Computed values

Ga1 In2 S6 Sc1 (Pm), using the ScGaBi₂S₆ cell parameters by DFT-PBEsol -> mean nearest-neighbor separation 2.384 angstrom, average In-site bond length (6 nearest neighbors) 2.751 angstrom
Ba2 Pb1 S4 Sr1 (P2/m), using the Ba₂SrPbSe₄ cell parameters by DFT-r2SCAN -> mean nearest-neighbor separation 3.191 angstrom, average S-site bond length (6 nearest neighbors) 3.220 angstrom